* corundum (alumina), iron in an interstitial position, net spin 1 μB at charge -1 and 2 μB at charge -2: HISS (remark: one charge is never the lowest (negative U); the spin is unsure; a lower electronic state was found; one vibration describes it poorly; such values missed their lab check) S$_{HR}$ in charge state -1, from the geometry of charge state -2 37, effective vibrational energy ħΩ of the charge -1 state along the -1/-2 configuration coordinate 41 meV, effective vibrational energy ħΩ of the charge -2 state along the -1/-2 configuration coordinate 44 meV
* LaF$_3$ (0001) surface, ligand transfer F* + NbCl5 → Cl* + NbFCl4, which hands Cl to a top La atom (originally bonded to 9 F), 1.33 nm² cell: ωB97M-V//r2SCAN+rVV10 (remark: r2SCAN+rVV10 missed its lab check on barriers; a higher saddle may lie on the way; a lower path may exist; a more strongly bound state lies off this path) maximum energy climb along the path through desorption, from any state to a later one 1.35 eV
* adsorbate-free Ir(111), C atom (bonded to 3 H and N; one of 4 alike) of intact adsorbed W(NtBu)2(NMe2)2, coverage 0.63 per nm²: r2SCAN+rVV10 shortest C–H bond 1.08 Å, longest C–H bond length 1.10 Å, interatomic distance between bonded C and N atoms 1.47 Å, z − z(top heavy atom of the adsorbate-free surface) 3.0 Å
* amorphous In-Ga-Zn-O (In:Ga:Zn = 1:2:1), O atom (bonded to 3 In and 1 Zn; 3.49 Å from the defect) at interstitial H (charge +1; as a hydroxyl; nearest metals In at 2.6 Å, Zn at 2.7 Å, In at 2.8 Å, Zn at 2.9 Å and In at 3.0 Å): LAK on r2SCAN geometries (remark: such values missed their lab check; a learned potential made the glass) ¹⁷O quadrupole coupling constant (C_Q) 3.67 MHz
* monoclinic hafnium oxide, substitutional titanium on the hafnium site next to nitrogen in an interstitial position, net spin 0 μB at charge +1 and 1 μB at charge 0, in a metastable form at charge +1: HSE06 (remark: one charge is never the lowest (negative U); the host also self-traps holes; such barriers missed their lab check, and real ones can be far lower) classical thermal barrier for hole capture from the 1D configuration-coordinate model, starting charge state 0 0.06 eV, Marcus barrier for hole capture in charge state 0 0.04 eV
* α-cristobalite SiO$_2$(101) surface with 4.9 single silanol groups per nm², gain peak (mostly the C-C stretch of CH bonded to two C and Hf) in the infrared difference spectrum (after less before, reacting groups only, field normal to the surface, 20 cm-1 line width) of the step O-H* + Hf(MeCp)2Me(OMe) → O-Hf(MeCp)Me(OMe)* + MeCpH, 1.6 nm² cell: r2SCAN+rVV10 (remark: not checked against measurements; the product may have lower forms) increase in infrared intensity per cell (equivalent single line of the same height) 2.4 km/mol
* slab model of the monoclinic ZrO$_2$ (-111) surface (P21/c, free-standing, 6 cation layers), bare, doped with 1 Mg for Zr and 1 O vacancy per 44 Å² cell, dopants in the second cation layer: r2SCAN+rVV10 (remark: not checked against measurements; includes a move of the O vacancy to the surface) Mg dopant solution energy vs. rock-salt MgO taken in and monoclinic ZrO$_2$ expelled 1.359 eV per Mg, change in E$_{vac}$(dopant side) − E$_{vac}$(far side) due to doping -0.65 eV
* ZrN (zirconium nitride) (Fm-3m), helium trapped by the nitrogen vacancy, He next to 3 Zr and 3 N, including the vacancy's formation, He taken from He gas, removed N referred to the pure element: r2SCAN+rVV10 on rescaled r2SCAN geometries (remark: not checked against measurements) solution energy E$_{sol}$ excluding zero-point energy 6.76 eV, zero-point-corrected dissolution energy (zero-point term from r²SCAN) 6.86 eV
* Ti$_3$SiC$_2$ (titanium silicon carbide) (P6$_3$/mmc), niobium diffusion by exchange with a vacancy, on Si's site, paired with a vacancy of Si: RPBE on r2SCAN geometries (remark: the same calculation in r2SCAN missed its lab check; diffusion in real samples may be far faster) activation energy for diffusion including the vacancy formation energy relative to bulk silicon 3.01 eV
* cristobalite-like germanium diselenide (I-42d), substitutional platinum on the germanium site: G0W0 from r2SCAN + r2SCAN+rVV10 relaxation energies (remark: spin-orbit coupling matters here, and is left out; less sure for a partly filled d or f shell; a charge may not be stable; an unsure finite-size correction; not converged with the cell's size; not checked against measurements) (3-/4-) charge transition level above the VBM 2.63 eV
* MnCl$_2$ (10-14) surface, reaction Mn* + 2 Cl* + 2 C2H6(g) → Mn vacancy + Mn(C2H5)2(g) + 2 HCl(g) at a top Mn atom (originally bonded to 5 Cl), 1.58 nm² cell: HSE06-D3(BJ)//r2SCAN+rVV10 (remark: r2SCAN+rVV10 missed its lab check on which materials etch) overall reaction energy, normalised to the number of atoms removed 7.65 eV
* TiO$_2$-terminated tetragonal SrTiO$_3$(001), initially clean, with 7.4 HF nm⁻² adsorbed, 1.21 nm² cell: r2SCAN+rVV10 (remark: a rebuilt layer, which a real surface needn't reach) avg. Bader partial charge prior to modification, surface Ti binding 2 added F 2.29 e, average Bader charge on surface Ti atoms with 2 added F, after surface modification 2.38 e, d$_{bb}$(Ti–O), mean over intact back bonds, before modification, surface Ti bonded to 2 added F 1.925 Å, mean interatomic distance along intact Ti–O back bonds in the modified surface, for surface Ti binding 2 added F 1.930 Å
* amorphous Al2O3 on amorphous In3GaZn2O8, O vacancy with added S (charge +6; 1.1 Å into the amorphous In3GaZn2O8 from the interface; nearest its centre are S at 0.0 Å, O at 1.5 Å and O at 1.5 Å) in a stack: PBEsol on HSE06 geometries (remark: atoms' shifts narrowly missed their lab check; one small model of the interface; includes a wider rearrangement of the stack; an unsure alignment; atoms move off their sites; the passivant doesn't stay bonded at the defect) defect-induced O 1s XPS binding energy shift in the initial-state approximation for the one atom of the lower-valued of 2 types located 3.7 Å from the center of the defect 1.26 eV, initial-state contribution to the defect-induced O 1s binding-energy shift ΔE$_B$ of an individual atom 3.7 Å from the defect center (algebraically higher of 2 distinct shifts at that distance) 1.35 eV, defect-induced In 3d core-level binding-energy shift without final-state effects, for an individual atom 3.7 Å from the defect centre 1.88 eV
* initially bare Nb(110), after adsorbing 6.5 Br per nm², removal of one surface atom as NbBr3(g), 0.92 nm² cell: r2SCAN+rVV10 (remark: not checked against measurements; an upper bound) ΔE$_{removal}$ at the most favorable site found, with any ligands drawn from the surface 8.68 eV
* adsorbate-free Co(0001), C atom (in C11H10Co2O5; bonded to 2 C and 2 Co) of the adsorbed product of the step CCTBA → CO* + C11H10Co2O5* (CCTBA dissociates at its Co-C bond), coverage 1.19 per nm²: r2SCAN+rVV10 (remark: the product may have lower forms) minimum C–C bond length 1.32 Å, longest C–C bond length 1.50 Å, shortest C–Co bond 1.90 Å, longest C–Co bond length 2.20 Å, z − z(top heavy atom of the adsorbate-free surface) 3.4 Å
* α-quartz GeO2 (P3121), B on Ge's site, net spin 2 μB at charge +1 and 1 μB at charge 0, in a metastable form at charge 0: DD-r2SCAN (remark: the same atoms are lower as another defect) mass-weighted displacement ΔQ between charge states +1 and 0 4.82 amu^½ Å, maximum atomic displacement between charge states +1 and 0 0.52 Å